{"compound": "hydrogenated amorphous silicon carbonitride (a-SiCN:H, 39 at.% H, Si36N22C28H54 cell)", "system": "reaction Si-CH3 + NH3 → Si-NH2 + CH4 of one molecule with one Si-CH3 bond, one representative site, d(Si–C) = 1.87 Å, attacked Si bound to 2 N + 2 C, leaving C to 3 H + 1 Si, ∠Si–C–X = 110°, 111°, 113°", "method": "r²SCAN on r²SCAN+rVV10 geometries", "remark": "not checked against measurements; the glass is a bond-switching model", "reactant complex energy with respect to the isolated molecule and the empty glass [eV]": 0.51}
{"compound": "low-k organosilicate glass (SiCOH) with a 1:3 CH3:Si ratio (Si30C10O55H30 supercell)", "system": "reaction Si-CH3 + HF → Si-F + CH4 of one molecule with one Si-CH3 bond, one bond chosen for product stability, 1.83 Å long, coordination 3 O + 1 C at the attacked Si and 3 H + 1 Si at the leaving C, angles to the bond at that C 110°, 111°, 112°", "method": "r²SCAN on r²SCAN+rVV10 geometries", "remark": "not checked against measurements; the glass is a bond-switching model", "reactant complex energy with respect to the isolated molecule and the empty glass [eV]": 0.00}
{"compound": "amorphous SiO2 of low density", "system": "reaction Si-O + H2O → Si-OH + H-O of one molecule with one Si-O bond, at one 1.63 Å bond picked as typical, with the attacked Si bonded to 4 O, and the leaving O to 2 Si at an angle of 136° to the bond", "method": "r²SCAN on r²SCAN+rVV10 geometries", "remark": "not checked against measurements; the glass is a bond-switching model", "reactant complex energy with respect to the isolated molecule and the empty glass [eV]": 0.05}
{"compound": "porous methylated silica glass (SiCOH) containing two CH3 groups per three Si (modeled by Si27C18O45H54)", "system": "reaction Si-O + H2 → Si-H + H-O of one molecule with one Si-O bond, attack at the Si of one SiO3C1 unit, 1.62 Å bond picked for low saddle-point energy, leaving O shared by 2 Si with a bridging angle of 136°", "method": "r²SCAN+rVV10", "remark": "not checked against measurements; the glass is a bond-switching model", "reactant complex energy with respect to the isolated molecule and the empty glass [eV]": -0.10}
{"compound": "amorphous SiBCN containing 8 atomic percent hydrogen (modeled as Si28B24N54C8H10)", "system": "reaction B-C + H2 → B-H + H-C of one molecule with one B-C bond, at one B–C bond (1.64 Å) chosen for its low-lying transition state, where the attacked B has 1 N and 2 C neighbors and the leaving C has 2 B and 2 Si, at 91°, 117° and 121° to the bond", "method": "PBE0-D3(BJ) on r²SCAN+rVV10 geometries", "remark": "not checked against measurements; the glass is a bond-switching model; this glass's gap and easiest reactions may be those of defects", "reactant complex energy with respect to the isolated molecule and the empty glass [eV]": -0.18}
{"compound": "Si36O75H6 model of amorphous SiO2 with a 1:6 OH-to-Si ratio", "system": "reaction Si-OH + HF → Si-F + H2O of one molecule with one Si-OH bond, attack at Si with 4 O nearest neighbors, breaking a typical 1.61 Å bond to O, which has 1 H and 1 Si as neighbors and a bond angle of 124°", "method": "rev-vdW-DF2 on r²SCAN+rVV10 geometries", "remark": "not checked against measurements; the glass is a bond-switching model", "reactant complex energy with respect to the isolated molecule and the empty glass [eV]": -0.56}
{"compound": "amorphous hydrogenated silicon nitride (SiN:H) with 20 atomic percent hydrogen (simulation cell Si44N62H26)", "system": "reaction Si-N + HF → Si-F + H-N of one molecule with one Si-N bond, single site chosen for a low-energy product: bond length 1.86 Å, Si under attack bound to 4 N, departing N bound to 3 Si with angles of 120° and 128° to that bond", "method": "r²SCAN+rVV10", "remark": "not checked against measurements; the glass is a bond-switching model", "reactant complex energy with respect to the isolated molecule and the empty glass [eV]": 0.04}
{"compound": "amorphous SiOCN containing 11 atomic percent hydrogen (modeled as Si40O40N18C10H14)", "system": "reaction Si-N + H2 → Si-H + H-N of one molecule with one Si-N bond, one representative 1.71 Å bond, attacked Si coordinated by 1 O and 3 N, leaving N by 3 Si at 117° and 135° to that bond", "method": "rev-vdW-DF2 on r²SCAN+rVV10 geometries", "remark": "not checked against measurements; the glass is a bond-switching model", "reactant complex energy with respect to the isolated molecule and the empty glass [eV]": 1.50}